| crystal | space group | system | theory | calculated band gap [eV] | measured |
|---|---|---|---|---|---|
| Mg2Ga2Se5 | P-3m1 | on the lattice of Mg2Al2Se5 | LDA | 0.34 | - |
| H6 Li2 Mg1 Zn1 | #146 | - | vdW-DF2 | 2.54 | - |
| NbV2Pd3 | P4/mmm | - | HSE06 | 0.00 | - |
| D03 triiron silicide | - | - | BLYP | 0.00 | band gap 0 eV (metallic, no gap) |